Simulation summary

At the HSE06 level, tetragonal BaIr4In2Ge4 (I-42m, #121) shows a calculated minimum direct band gap of 0.90 eV, a calculated fundamental gap including spin–orbit effects of 0.53 eV and a calculated min. direct gap (incl. SOC) of 0.83 eV.

At the r2SCAN+rVV10 level, monoclinic Cs6Br5Cl (C2/m, #12) shows an E_form of -2.06 eV/atom.